Simulation summary

We ran HISS on an O vacancy with added H near the interface of amorphous HfO2 on amorphous SiO2 (model 2) (1.0 Å into the amorphous HfO2 from interface 1) (remark: one site in one model; a metastable level in HSE06; the passivant doesn't stay bonded at the defect; a nearby site is lower; a lower state of another sort isn't counted; its depth differs with its charge; the same calculation in HSE06 missed its lab check) and found that its trap energy ET − EV for the +3/+2 transition, with respect to the a-HfO2 valence band is 4.51 eV.